First-principles data

amorphous HfO₂ with 6.7 OH/nm², reaction O-H* + Hf(NMe2)4 → O-Hf(NMe2)3* + HNMe2 (Hf(NMe2)4 = tetrakis(dimethylamido)hafnium) at a full inhibitor layer of benzoic acid (bound by PhCOOH + OH* → C7H5O2* + H2O; 5.0 per nm²), less one molecule per cell,, surface cell area 1.19 nm² by r2SCAN+rVV10 (remark: not checked against measurements; a surface atom is drawn up, over an unknown barrier; includes a rearrangement of the surface; one patch of a glass that a learned potential made; other bonds change too; the inhibitors move aside, over an unknown barrier) -> reaction energy from the separated reactants to the separated products 0.60 eV
SiO₂ (amorphous, dried, strained exposed Si, 1.4 free OH/nm²), reaction [C2H6N]* + Ru(tmm)(CO)3 → [C2H6N]Ru(tmm)(CO)2* + CO (Ru(tmm)(CO)3 = tricarbonyl(trimethylenemethane)ruthenium) at a full inhibitor layer of (dimethylamino)trimethylsilane (bound by SiMe3(NMe2) → SiC3H9* + C2H6N*; 0.7 per nm²), surface cell area 1.45 nm² by r2SCAN+rVV10 (remark: not checked against measurements; one patch of a glass that a learned potential made; the slab has a lower form) -> adsorbed-product state energy with respect to the isolated reactants 1.14 eV, reaction energy from the separated reactants to the separated products 1.32 eV